First-principles data

Sr2Pt2Sn(010) (C2/c, #15) (8.9 Å thick film) was studied in mBEEF, where its work function equals 3.25 eV.

Sc2ZrTiCo4 (P4/mmm) was studied in DFT (PBEsol), where its energy of mixing from ScTiCo2 and ScZrCo2 in the Fm-3m structure equals 9.300 meV/atom.

WTiSiC3 (P3m1, #156) was studied in DFT (PBEsol), where its lowest optical phonon at the zone centre (negative if imaginary) equals 69.59 cm⁻¹.

SrIrCuZn(11-20) (R3m, #160) (10.7 Å thick film) was studied in optB88-vdW, where its density of states within about 0.2 eV of the Fermi level equals 0.446 states/eV per atom.

LaPdCuGa (R3m) was studied in hybrid DFT (HSE06) (remark: doubtful: it includes the strain energy of another functional's geometry), where its formation energy equals -0.67 eV/atom.

Sr3Al2Ge2(010) (Immm, #71) (7.2 Å thick film) was studied in DFT (r2SCAN), where its surface energy equals 0.92 J/m2.

WCr2(10-10) (P63/mmc, #194) (12.4 Å thick film) was studied in DFT (r2SCAN), where its density of states within about 0.2 eV of the Fermi level equals 1.099 states/eV per atom.

CdSn2Te3(100) (I4/mmm, #139) (8.8 Å thick film) was studied in r2SCAN+SOC, where its electron affinity equals 4.23 eV.

Within hybrid DFT (HSE06), Zn5S2SeTe2(11-20) (R3m, #160) (8.1 Å thick film) is found to have an ionization potential of 6.03 eV.

Within r2SCAN+rVV10, CoSeBr (Pmmn, #59) is found to have a volume of 20.9 Å³/atom.

Within PET-OMat-S (machine-learned potential), Y4CS3(100) (I4/mmm, #139) (8.1 Å thick film) is found to have a surface energy of 0.55 J/m2.

Within DFT (PBEsol), a (110)-oriented film of cerium dicarbide (CeC2) (roughly 10 Å in thickness, outermost Ce sites occupied by Ca) is found to have a magnetic moment of 0.06 μB/atom.

Within PBE0, Cs2LiYI6 (Fm-3m, #225) is found to have a theoretical widest gap near the Fermi level of 4.955 eV and a theoretical gap between filled and empty levels of 4.955 eV.

Within DFT (LDA), the (110) surface of LaTeO4F (C2/m) (11.8 Å film) (remark: doubtful: it includes the strain energy of another functional's geometry) is found to have a surface energy of 0.57 J/m2.

Within r2SCAN+SOC, LaZr2Ir2(100) (I4/mmm, #139) (4.5 Å thick film) is found to have a work function of 3.28 eV.

Within HISS, TiHg (P4/mmm, #123) is found to have a theoretical band gap of 0.00 eV.

The point defect Ge_N (site 5 of 6) in barium diazide (BaN6) (P21/m, #11) (1 out of 48) was studied in DFT (PBEsol), where its net spin moment of the cell equals 1 μB and its largest spin moment on one atom equals 0.524 μB.

Ba9In4(101) (I4/m, #87) (5.4 Å thick film) was studied in DFT (LDA), where its work function equals 0.47 eV.

Within HSE12s+SOC, Ta3Ru2Al(110) (P4/mmm, #123) (8.4 Å thick film) (remark: doubtful: it includes the strain energy of another functional's geometry) is found to have a surface energy of 2.38 J/m2.

The point defect Se_I in NaICl2 (P63/mmc, #194) (1 out of 8) was studied in MACE-MPA-0 (machine-learned potential), where its substitution energy equals 1.18 eV.

W2P3 (C2/m) was studied in HSE12s, where its density of states within about 0.2 eV of the Fermi level equals 0.250 states/eV per atom.

1T-vanadium(IV) selenide (P-3m1, #164) was studied in HSEsol, where its largest spin moment on one atom equals 1.312 μB.

Within DFT (r2SCAN), the point defect Au_Mg in trirutile-type MgBi2O6 (1 out of 4) is found to have a substitution energy of 7.07 eV.

The point defect V_Sn^{×} (14-fold site) in AuSn3 (C2, #5) (supercell size: 32 atoms) was studied in DFT (PBEsol), where its density of states within about 0.4 eV of the Fermi level equals 0.433 states/eV per atom.